CCSD(T)//ωB97X-D3(BJ) gives the reaction RhI(CO)2(g) + e⁻ → Rh(CO)2⁺(g) + I(g) + 2e⁻ (remark: not checked against measurements; a ground state's spin is unsure) a minimum energy thermochemically required for the reaction at 0 K of 10.48 eV. GGA-PBEsol predicts that a Ni-on-Sc substitution in L12 Al3Sc (Pm-3m) (remark: not checked against measurements) has a lowest eigenvalue of the elastic dipole tensor (positive for lattice expansion) of -4.2 eV, an intermediate eigenvalue of the elastic dipole tensor (positive for lattice expansion) of -4.2 eV and a largest eigenvalue of the defect force-dipole tensor (positive when the defect expands the lattice) of 0.5 eV. transition-state theory on r2SCAN+rVV10 predicts that the reaction GeH4(g) → GeH3* + H* (dissociative adsorption) at the two atoms of one dimer (bare Si and bare Si) on clean Si(001)-(2×1) under +3.0% biaxial strain (cell cross-section 2.51 nm² parallel to the surface) (remark: this method missed its lab check on barriers) has a lg(k/s⁻¹), adsorbed state → TS, at 800 °C of 11.0 and a lg(k/s⁻¹), adsorbed state → TS, at 1000 °C of 11.2. B2GP-PLYP-D3(BJ)//ωB97X-D3(BJ) predicts that the gas-phase dissociative ionization e⁻ + PMe2(OSiMe3) → PMe(OSiMe3) + CH3⁺ + 2 e⁻ (remark: not checked against measurements) has a minimum energy thermochemically required for the reaction at 0 K of 12.75 eV. r2SCAN+rVV10 predicts that the removal of one surface atom as Al(g) on initially bare Al(110), after adsorbing 1.1 S per nm² (0.90 nm² cell) (remark: not checked against measurements; an upper bound) has a removal energy of the most easily removed site found, with surface species providing any ligands of 4.17 eV. PBE0-D4//rev-vdW-DF2 gives solid Ag(C10H22O5)(hfac) (C10H22O5 has SMILES COCCOCCOCCOCCOC) (molecular crystal, sp. gr. P21/c, Z(primitive) = 4) (remark: the same calculation in rev-vdW-DF2 missed its lab check on differences between like compounds) a ΔE_sub (static, no vibrations) of 131.1 kJ/mol, an estimated sublimation enthalpy ΔH_sub at 298 K (static ΔE_sub − 2RT) of 126.1 kJ/mol and a van der Waals (D4) contribution to the static-lattice sublimation energy of 134.7 kJ/mol. HSE06 hybrid DFT gives the Ti_Mo-V_Te defect pair in a free-standing 2H-MoTe2 monolayer (remark: not checked against measurements) a formation energy when neutral (from hcp Ti, bcc Mo and solid Te) of 1.68 eV. HSE06-D3(BJ)//r2SCAN+rVV10 predicts that the reaction Hf(NMe2)* + F* + HNMe2(g) → Hf(NMe2)2* + HF(g) at a top Hf atom (originally bonded to 6 F) on (100) surface of HfF4 (simulation cell with a 1.52 nm² cross-section parallel to the surface) (remark: not checked against measurements; a state may be metastable) has a ΔE of ligand uptake of 0.99 eV. r2SCAN+rVV10 predicts that an SnS-type monolayer of SnTe (at -2% strain along the armchair axis with the other axis held, uniform polarization reversal at fixed lattice, s is the path length over all atoms) (remark: not checked against measurements) has a metal off-centering along the armchair direction at s = 0.03 Å of 0.13 Å, a metal off-centering along the armchair direction at s = 0.08 Å of 0.10 Å, a metal off-centering along the armchair direction at s = 0.13 Å of 0.07 Å, a metal off-centering along the armchair direction at s = 0.16 Å of 0.04 Å and a metal off-centering along the armchair direction at s = 0.2 Å of 0.00 Å. HISS predicts that an O self-interstitial in bixbyite In2O3 (Ia-3) (total magnetic moment 1 μB for q = -1 and 0 μB for q = -2) (remark: one charge is never the lowest (negative U); such values missed their lab check) has an E(q = -1, Req of q = -2) − E(q = -1, Req of q = -1) of 1.33 eV, a Huang–Rhys factor in charge state -1, starting from the geometry of charge state -2 of 44, an effective phonon energy ħΩ in charge state -1, along the -1/-2 configuration coordinate of 27 meV, an E(q = -2, Req of q = -1) − E(q = -2, Req of q = -2) of 1.70 eV, a Huang–Rhys factor in charge state -2, starting from the geometry of charge state -1 of 50 and an effective phonon energy ħΩ in charge state -2, along the -1/-2 configuration coordinate of 31 meV. ωB97M-V//ωB97X-D3(BJ) gives the gas-phase dissociation Si(OMe)2(OiPr)⁺ → Si(OMe)2⁺ + OiPr (remark: not checked against measurements) a dissociation energy D_0 of 5.52 eV. transition-state theory on HSE06-D3(BJ)//r2SCAN+rVV10 gives B2H6 adsorbed on amorphous SiO2 with 4.1×10¹⁴ OH/cm² (in-plane cell area 1.45 nm², pressure of the gas 10 Pa) (remark: not checked against measurements; one patch of a glass that a learned potential made; the slab has a lower form) a log10 of the equilibrium fractional coverage of the molecular (non-dissociated) precursor state at 250 °C, ignoring its reactions of -6.7. ωB97M-V//PBE0-D3(BJ) predicts that the gas-phase reaction Hf(nPr)4 → HfH(nPr)3 + propene (remark: not checked against measurements; the saddle lies below the separated products) has a one-step activation enthalpy at 298 K of 107.7 kJ/mol, a ΔG‡ (298 K, 1 bar), one step of 115 kJ/mol, a ΔG‡ (500 K, 1 bar), one step of 118 kJ/mol and a ΔG‡ (700 K, 1 bar), one step of 120 kJ/mol. r2SCAN+rVV10 predicts that Sr-doped, O-deficient tetragonal ZrO2 (P42/nmc) with Sr on 3.12% of cation sites and compensating vacancies on 1.56% of O sites (on a (111) polar-phase template at +2% epitaxial strain, in its own energetically favored orientation, one Zr31SrO63 quasirandom configuration) (remark: the tetragonal cell is distorted, and is tetragonal only on average) has a volume per cation site of 34.41 Å^3 and an average biaxial film stress σf (compressive negative) of 3.3 GPa. PBE0-D3(BJ) gives the gas-phase reaction Hf(OMe)3(OEt) → Hf(OMe)2(OEt) + OMe (remark: not checked against measurements) a DH_298 (bond dissociation enthalpy) of 462.5 kJ/mol and a reaction entropy change at 298 K, 1 bar of 183 J/(mol K). r2SCAN meta-GGA predicts that the 13 O atoms (those within 4 Å of the defect) at an O vacancy (charge +2; the missing O was bonded to 1 In, 1 Ga and 1 Zn; nearest metals Zn at 2.4 Å, In at 2.5 Å, Ga at 2.8 Å, Zn at 3.1 Å and Zn at 3.3 Å) in amorphous In-Ga-Zn oxide (In:Ga:Zn = 1:3:2) (remark: not checked against measurements; a learned potential made the glass; without the cell's charged background, about 0.2 eV higher per unit of positive charge) has a mean initial-state ΔEB(O 1s) relative to the same atoms with no defect of 0.04 eV.